Computed values

Formula	Symmetry	System	Method	Remark	Result
rhombohedral AlLaO3	-	Pd at the Al position	HSE06	-	dNN(Pd–O) at q = -3 2.06 angstrom; displacement of Pd from the lattice site in charge state -3 1.00 angstrom
ZrSiO4	I41/amd	interstitial Pd	r2SCAN	this charge state isn't settled	dNN(Pd–O) at q = +2 1.96 angstrom
cubic O3SrTi	-	Pd at the Sr position	DD-RSH-CAM	-	dNN(Pd–O) at q = -1 2.34 angstrom; displacement of Pd from the lattice site in charge state -1 0.43 angstrom; dNN(Pd–O) at q = -2 2.75 angstrom; displacement of Pd from the lattice site in charge state -2 0.13 angstrom
Pb2ZrTiO6	R3m	interstitial Pd	HSE06	-	dNN(Pd–O) at q = +4 1.99 angstrom; dNN(Pd–O) at q = +3 2.01 angstrom; dNN(Pd–O) at q = +2 2.01 angstrom; dNN(Pd–O) at q = +1 2.18 angstrom; dNN(Pd–O) at q = 0 2.09 angstrom
HfO4Si	I4_1/amd	Pd interstitial defect	HSE06	-	dNN(Pd–O) at q = +4 1.95 angstrom; dNN(Pd–O) at q = +3 1.93 angstrom; dNN(Pd–O) at q = +2 1.94 angstrom; dNN(Pd–O) at q = +1 2.03 angstrom; dNN(Pd–O) at q = 0 2.06 angstrom; dNN(Pd–Si) at q = -2 2.20 angstrom
bixbyite Dy2O3	-	Pd at the Dy position, on the 8a site with 6 O neighbours at a mean 2.28 Å	HSE06	-	dNN(Pd–O) at q = -1 2.31 angstrom; displacement of Pd from the lattice site in charge state -1 0.00 angstrom; dNN(Pd–O) at q = -2 2.36 angstrom; displacement of Pd from the lattice site in charge state -2 0.00 angstrom; dNN(Pd–O) at q = -3 2.08 angstrom; displacement of Pd from the lattice site in charge state -3 1.28 angstrom